First-principles data

| crystal | case | method | remark | mean initial-state O 1s binding-energy shift (relative to the same atoms without the defect) [eV] |
|---|---|---|---|---|
| amorphous In-Ga-Zn oxide (In:Ga:Zn = 2:1:3) | 13 non-hydroxyl O atoms (those within 4 Å of the defect) at interstitial H (charge -1; as a hydroxyl; nearest metals Zn at 2.4 Å, Zn at 2.5 Å, Ga at 2.5 Å, In at 2.8 Å and Ga at 3.0 Å) | r2SCAN | not checked against measurements; a learned potential made the glass; metals trap two of the electrons, and in HSE06 such forms are almost never as stable as charge +1; includes a lasting rearrangement of the glass; without the cell's charged background, about 0.2 eV higher per unit of positive charge | -0.18 |
| amorphous In-Ga oxide (In:Ga = 2:1) | 12 O atoms (those within 4 Å of the defect) at an O vacancy (charge +2; the missing O was bonded to 1 In and 2 Ga; nearest metals Ga at 2.1 Å, Ga at 2.2 Å, In at 2.3 Å, Ga at 3.2 Å and In at 3.5 Å) | r2SCAN | not checked against measurements; a learned potential made the glass; without the cell's charged background, about 0.2 eV higher per unit of positive charge | 0.38 |